First-principles data

compound  space group  theory  result
KMnCl3  P4/mbm  r²SCAN+U  average QTAIM atomic volume of K 22.0 Å^3; average QTAIM atomic volume of Mn 11.3 Å^3; average QTAIM atomic volume of Cl 30.7 Å^3
Ca2Ir5InB2  P4/mbm  r2SCAN  occupation n_5d per Ir atom 8.1; centre of gravity of the occupied Ir 5d states with respect to the Fermi energy -2.79 eV; occupation n_5s per In atom 1.1; centre of gravity of the occupied In 5s states with respect to the Fermi energy -6.68 eV; occupation n_5p per In atom 2.5; centre of gravity of the occupied In 5p states with respect to the Fermi energy -3.52 eV
ScTiCo2Sb2  Pmn21  r2SCAN  fractional change in magnetic moment per fractional change in volume 14.0; bulk modulus of elasticity 129 GPa
UCo4B  P6/mmm  r2SCAN  total spin mag. moment incl. SO coupling 1.62 μB per formula unit
Nb4Ge2CN  P-3m1  r2SCAN  elastic stiffness constant C11 286 GPa; elastic stiffness constant C12 157 GPa; elastic stiffness constant C13 169 GPa; elastic stiffness constant C33 307 GPa; elastic stiffness constant C44 168 GPa; elastic stiffness constant C14 0.2 GPa
Na3BiPu2Se6  C2/m  r²SCAN+rVV10  magnetic moment 0.0 μB per atom
CuTi2Te4  Fd-3m  r²SCAN+rVV10  occupation n_3d per Cu atom 9.8; centre of gravity of the occupied Cu 3d states with respect to the Fermi energy -2.81 eV; occupation n_3d per Ti atom 2.8; centre of gravity of the occupied Ti 3d states with respect to the Fermi energy -2.18 eV; occupation n_5s per Te atom 1.8; centre of gravity of the occupied Te 5s states with respect to the Fermi energy -11.52 eV
AgNiF2  R-3m  r²SCAN+U+rVV10  Ag 4d partial density of states at the Fermi level per eV per Ag atom 0.020; Ni 3d partial density of states at the Fermi level per eV per Ni atom 0.020; F 2p partial density of states at the Fermi level per eV per F atom 0.001